Calculated properties

Formula	Symmetry	Case	Functional	Result
tetragonal KMg4PAs2	P4/mmm	-	DFT-r2SCAN	effective mass of electrons 0.40 m₀
orthorhombic NbAu5	Cmmm	-	DFT-PBEsol	lowest ω_opt(Γ) (< 0 if imaginary) 61.63 cm⁻¹
monoclinic AlSbSe3	C2/m	-	MACE-MPA-0+D3(BJ) (machine-learned potential)	heat of formation -0.48 eV/atom
monoclinic TaNbPt2Pd8	C2/m	-	rev-vdW-DF2	heat of formation -0.44 eV/atom
Sn3Si5GeC3	Cm	+1.5% biaxial strain in the (001) plane	PET-OMAD-S (machine-learned potential)	volume per atom 18.5 Å3/atom
rock-salt ZrN	Fm-3m	-0.8% equibiaxial strain in (111)	DFT-PBEsol	electronic DOS in a window of about ±0.2 eV centered on the Fermi energy 0.321 states/eV per atom; avg. Fermi velocity vF 10.35 10⁵ m/s; total energy per atom referenced to zero strain 1.899 meV per atom; average in-plane stress (σxx + σyy)/2 (tensile > 0) -3.432 GPa
Ca4Sc6O13	I-43m	-	DFT (LDA)	volume per atom 17.2 Å3/atom
tetragonal HfTaAg	P4/nmm	-	DFT (LDA)	volume per atom 17.7 Å3/atom
tetragonal Ba2MgSe2I2	I4/mmm	-	SevenNet-0 (machine-learned potential)	elastic stiffness coefficient c44 7.09 GPa; Hill-averaged Poisson ratio 0.334; isotropic aggregate VP 2.989 km/s; transverse sound velocity vt of the polycrystalline aggregate 1.492 km/s; θD from the mean sound velocity 151.4 K
tetragonal FrTl2NbS4	I-42m	+0.8% [110] uniaxial strain	DFT-r2SCAN	total energy per atom referenced to zero strain 0.025 meV per atom; axial stress under uniaxial loading (tensile positive) 0.026 GPa
tetragonal NbPt2	I4/mmm	-	PBEsol+DMFT	largest long-lived d-shell local moment in the paramagnetic state 0.113 Bohr magnetons; maximum equal-time d-shell moment 1.685 Bohr magnetons; ratio of the quasiparticle effective mass to the band mass 1.075
monoclinic La3Tl3S3Te2Se	Cm	-	DFT-PBEsol	isotropic aggregate VP 3.009 km/s; transverse sound velocity vt of the polycrystalline aggregate 1.639 km/s; θD from the mean sound velocity 173.0 K